Q: What does r²SCAN give for Y₂Zn₂Se (R-3m, rhombohedral)?
A: The Y 4d contribution to N(E_F) in states per eV per Y atom is 1.38, the Zn 3d contribution to N(E_F) in states per eV per Zn atom is 0.017 and the Se 4p contribution to N(E_F) in states per eV per Se atom is 0.081.

Task: estimate the r²SCAN result for Ti3Ir2Ge3 (P-62m).
Answer: Ti 3d contribution to N(E_F) in states per eV per Ti atom 0.68, Ir 5d contribution to N(E_F) in states per eV per Ir atom 0.27, Ge 4s contribution to N(E_F) in states per eV per Ge atom 0.019 and Ge 4p contribution to N(E_F) in states per eV per Ge atom 0.17

Task: estimate the r²SCAN result for ScRhZn (Cmcm, orthorhombic).
Answer: Sc 3d contribution to N(E_F) in states per eV per Sc atom 0.77, Rh 4d contribution to N(E_F) in states per eV per Rh atom 0.27 and Zn 3d contribution to N(E_F) in states per eV per Zn atom 0.014

Q: What does r²SCAN give for Mn9Au31 (P4/m)?
A: The Mn 3d contribution to N(E_F) in states per eV per Mn atom is 0.28 and the Au 5d contribution to N(E_F) in states per eV per Au atom is 0.068.

Q: What does r²SCAN give for MgPd₂ZnAl₂ (P-3m1, trigonal)?
A: The Pd 4d contribution to N(E_F) in states per eV per Pd atom is 0.12, the Zn 3d contribution to N(E_F) in states per eV per Zn atom is 0.007 and the Al 3p contribution to N(E_F) in states per eV per Al atom is 0.30.

Q: What does r²SCAN give for Sr₃AuIn₃Ge₂ (P-62m, hexagonal)?
A: The Sr 4d contribution to N(E_F) in states per eV per Sr atom is 0.16, the Au 5d contribution to N(E_F) in states per eV per Au atom is 0.063, the In 5s contribution to N(E_F) in states per eV per In atom is 0.076, the In 5p contribution to N(E_F) in states per eV per In atom is 0.18, the Ge 4s contribution to N(E_F) in states per eV per Ge atom is 0.032 and the Ge 4p contribution to N(E_F) in states per eV per Ge atom is 0.22.

Task: estimate the r²SCAN result for Rh₄Sn₃Bi (Pm, monoclinic).
Answer: Rh 4d contribution to N(E_F) in states per eV per Rh atom 0.42, Sn 5s contribution to N(E_F) in states per eV per Sn atom 0.048, Sn 5p contribution to N(E_F) in states per eV per Sn atom 0.34, Bi 6s contribution to N(E_F) in states per eV per Bi atom 0.047 and Bi 6p contribution to N(E_F) in states per eV per Bi atom 0.39

Q: What does r²SCAN give for Hf₂ZrInN (P4/mmm, tetragonal)?
A: The Hf 5d contribution to N(E_F) in states per eV per Hf atom is 0.61, the Zr 4d contribution to N(E_F) in states per eV per Zr atom is 0.51, the In 5s contribution to N(E_F) in states per eV per In atom is 0.015, the In 5p contribution to N(E_F) in states per eV per In atom is 0.13 and the N 2p contribution to N(E_F) in states per eV per N atom is 0.058.

Task: estimate the r2SCAN+rVV10 result for AgBi₂SbTe₄ (P2/m, monoclinic).
Answer: Ag 4d contribution to N(E_F) in states per eV per Ag atom 0.019, Bi 6s contribution to N(E_F) in states per eV per Bi atom 0.012, Bi 6p contribution to N(E_F) in states per eV per Bi atom 0.81, Sb 5s contribution to N(E_F) in states per eV per Sb atom 0.023, Sb 5p contribution to N(E_F) in states per eV per Sb atom 0.91 and Te 5s contribution to N(E_F) in states per eV per Te atom 0.055

Q: What does r²SCAN give for LaZrNbN₃ (P2₁/m, monoclinic)?
A: The La 5d contribution to N(E_F) in states per eV per La atom is 0.19, the La 4f contribution to N(E_F) in states per eV per La atom is 0.082, the Zr 4d contribution to N(E_F) in states per eV per Zr atom is 0.33, the Nb 4d contribution to N(E_F) in states per eV per Nb atom is 0.87 and the N 2p contribution to N(E_F) in states per eV per N atom is 0.12.

Task: estimate the r²SCAN result for LaSc₂Au₃ (P4/mmm, tetragonal).
Answer: La 5d contribution to N(E_F) in states per eV per La atom 1.20, La 4f contribution to N(E_F) in states per eV per La atom 0.12, Sc 3d contribution to N(E_F) in states per eV per Sc atom 0.71 and Au 5d contribution to N(E_F) in states per eV per Au atom 0.086

Task: estimate the r²SCAN result for Y4PtAg3 (P4/mmm).
Answer: Y 4d contribution to N(E_F) in states per eV per Y atom 0.78, Pt 5d contribution to N(E_F) in states per eV per Pt atom 0.22 and Ag 4d contribution to N(E_F) in states per eV per Ag atom 0.064

Task: estimate the r²SCAN result for CaN₂ (I4/mmm, tetragonal).
Answer: Ca 3d contribution to N(E_F) in states per eV per Ca atom 0.032 and N 2p contribution to N(E_F) in states per eV per N atom 0.12

Task: estimate the r²SCAN result for Zr₄Ge₃Si (Pm, monoclinic).
Answer: Zr 4d contribution to N(E_F) in states per eV per Zr atom 0.29, Ge 4s contribution to N(E_F) in states per eV per Ge atom 0.005, Ge 4p contribution to N(E_F) in states per eV per Ge atom 0.050 and Si 3p contribution to N(E_F) in states per eV per Si atom 0.053

Task: estimate the r²SCAN result for Sr₃O₂F (Cmcm, orthorhombic).
Answer: Sr 4d contribution to N(E_F) in states per eV per Sr atom 0.15, O 2p contribution to N(E_F) in states per eV per O atom 0.022 and F 2p contribution to N(E_F) in states per eV per F atom 0.011

Task: estimate the r²SCAN result for Ca₂Pd₃Ge₂ (C2/m, monoclinic).
Answer: Ca 3d contribution to N(E_F) in states per eV per Ca atom 0.17, Pd 4d contribution to N(E_F) in states per eV per Pd atom 0.16, Ge 4s contribution to N(E_F) in states per eV per Ge atom 0.020 and Ge 4p contribution to N(E_F) in states per eV per Ge atom 0.38

Q: What does r²SCAN give for La2MgAg3Al4 (P-4m2)?
A: The La 5d contribution to N(E_F) in states per eV per La atom is 1.02, the La 4f contribution to N(E_F) in states per eV per La atom is 0.080, the Ag 4d contribution to N(E_F) in states per eV per Ag atom is 0.073 and the Al 3p contribution to N(E_F) in states per eV per Al atom is 0.53.

Q: What does r²SCAN give for Zr4BiAs2P (P-6m2)?
A: The Zr 4d contribution to N(E_F) in states per eV per Zr atom is 0.46, the Bi 6s contribution to N(E_F) in states per eV per Bi atom is 0.010, the Bi 6p contribution to N(E_F) in states per eV per Bi atom is 0.060, the As 4s contribution to N(E_F) in states per eV per As atom is 0.001, the As 4p contribution to N(E_F) in states per eV per As atom is 0.033 and the P 3p contribution to N(E_F) in states per eV per P atom is 0.040.

Q: What does r²SCAN give for Hf₄PSe₅ (C2/m, monoclinic)?
A: The Hf 5d contribution to N(E_F) in states per eV per Hf atom is 0.52, the P 3p contribution to N(E_F) in states per eV per P atom is 0.034 and the Se 4p contribution to N(E_F) in states per eV per Se atom is 0.11.

Task: estimate the r²SCAN result for Sc₃RuAl₃Sn₂ (P-62m, hexagonal).
Answer: Sc 3d contribution to N(E_F) in states per eV per Sc atom 0.53, Ru 4d contribution to N(E_F) in states per eV per Ru atom 0.17, Al 3p contribution to N(E_F) in states per eV per Al atom 0.11, Sn 5s contribution to N(E_F) in states per eV per Sn atom 0.004 and Sn 5p contribution to N(E_F) in states per eV per Sn atom 0.11

Task: estimate the r²SCAN result for SrMg6Ga2 (P4/mmm).
Answer: Sr 4d contribution to N(E_F) in states per eV per Sr atom 0.38, Ga 4s contribution to N(E_F) in states per eV per Ga atom 0.055 and Ga 4p contribution to N(E_F) in states per eV per Ga atom 0.53

Q: What does r²SCAN give for Hf₃Zr₂Rh₃ (Immm, orthorhombic)?
A: The Hf 5d contribution to N(E_F) in states per eV per Hf atom is 0.53, the Zr 4d contribution to N(E_F) in states per eV per Zr atom is 0.72 and the Rh 4d contribution to N(E_F) in states per eV per Rh atom is 0.29.

Q: What does r²SCAN give for HfTiMnFe (P4mm, tetragonal)?
A: The Hf 5d contribution to N(E_F) in states per eV per Hf atom is 0.67, the Ti 3d contribution to N(E_F) in states per eV per Ti atom is 0.76, the Mn 3d contribution to N(E_F) in states per eV per Mn atom is 1.12 and the Fe 3d contribution to N(E_F) in states per eV per Fe atom is 0.68.

Task: estimate the r²SCAN result for Y₁₁Ni₄Al₉ (Cmmm, orthorhombic).
Answer: Y 4d contribution to N(E_F) in states per eV per Y atom 0.57, Ni 3d contribution to N(E_F) in states per eV per Ni atom 0.25 and Al 3p contribution to N(E_F) in states per eV per Al atom 0.28